Within r²SCAN+D3(BJ), monoclinic SSe5Ti2Zr [Cm] is found to have a density of 4.988 g/cm³, a mean distance to the nearest neighbour of 2.514 Å, a lattice constant a of 6.255 Å, a lattice constant b of 10.81 Å, a lattice constant c of 6.046 Å and a β of the conventional cell of 90.48 °.

Within r²SCAN, orthorhombic ordered W1.5Mo0.5Ru [Cmmm] is found to have a density of 15.50 g/cm³, a mean distance to the nearest neighbour of 2.648 Å, a lattice constant a of 4.404 Å, a lattice constant b of 13.46 Å, a lattice constant c of 3.070 Å and a mean distance from the W site to its first shell of neighbours of 2.777 Å.

Within r²SCAN, rhombohedral Ca2Pt3Zn [R-3m] is found to have a density of 11.02 g/cm³, a mean distance to the nearest neighbour of 2.751 Å, a lattice constant a of 5.557 Å, a lattice constant c of 12.36 Å and a mean distance from the Zn site to its 6 nearest neighbours of 2.611 Å.

cubic ordered W0.625Mo0.375 [Im-3m] was studied in r²SCAN, where its density equals 15.86 g/cm³, its mean distance to the nearest neighbour equals 2.738 Å, its lattice constant a equals 6.323 Å and its mean distance from the W site to its 8 nearest neighbours equals 2.738 Å.

TeZn (-1.5% (001) biaxial strain) was studied in r²SCAN, where its density equals 5.690 g/cm³, its mean distance to the nearest neighbour equals 2.635 Å, its shortest distance from Zn to its first shell of neighbours equals 2.635 Å, its longest distance from Zn to its first shell of neighbours equals 2.635 Å and its strain normal to the (001) plane equals 1.610 %. In the lab, unstrained TeZn (zincblende, F-43m) shows a density of 5.636 g/cm³.

tetragonal ClF5Si2 [I4mm] was studied in GGA-PBEsol, where its density equals 1.853 g/cm³, its lattice constant a equals 5.531 Å and its mean distance from the Si site to its 5 nearest neighbours equals 1.951 Å.

Within r²SCAN, tetragonal Al2CoNi [P4/mmm] is found to have a density of 6.111 g/cm³, a mean distance to the nearest neighbour of 2.474 Å, a lattice constant a of 4.012 Å, a lattice constant c of 2.897 Å and a mean distance from the Al site to its 8 nearest neighbours of 2.474 Å.

wolframite-type InO4V [P2/c] was studied in r²SCAN, where its density equals 5.791 g/cm³, its mean distance to the nearest neighbour equals 1.832 Å, its lattice constant a equals 4.737 Å, its lattice constant b equals 5.632 Å, its lattice constant c equals 4.942 Å and its β of the conventional cell equals 92.14 °. As measured, InO4V (phase not stated) has a density of 4.61 g/cm³ (crystalline phase).